First-principles data

Formula & Space group & Case & Method & Remark & Surface energy [J/m²] \\
\hline
Ba$_2$ThTe$_4$ & No. 55 & (111) slab & r²SCAN+rVV10 & - & 0.55 \\
KAlO$_2$ & No. 33 & (100) slab & r²SCAN+rVV10 & - & 1.36 \\
Ca$_2$LaN$_2$ & No. 164 & (10$\bar{1}$3) slab & r²SCAN+rVV10 & - & 1.04 \\
PtGeO$_4$ & No. 65 & (110) slab & r²SCAN & - & 1.70 \\
Co$_2$Ni$_{13}$ & No. 2 & (2$\bar{1}$0) slab & r²SCAN & - & 2.17 \\
chalcopyrite MgSnAs$_2$ & No. 122 & (211) slab & r²SCAN+rVV10 & - & 0.84 \\
TiMo$_2$C$_2$ & No. 166 & (01$\bar{1}$5) slab & r²SCAN & - & 1.82 \\
CsNaPdP2 & Cmcm & (110) surface & r²SCAN+rVV10 & - & 0.37 \\
Mg$_2$SnGeN$_4$ & No. 31 & (120) slab & r²SCAN & - & 1.69 \\
IrBO$_3$ & No. 167 & (10$\bar{1}$7) slab & r²SCAN & may be polar & 1.78 \\
Li$_2$Sn$_2$Te$_3$ & No. 166 & (01$\bar{1}$8) slab & r²SCAN+rVV10 & - & 0.35 \\
Bi$_2$O$_3$ & No. 15 & (001) slab & r²SCAN+rVV10 & - & 0.33 \\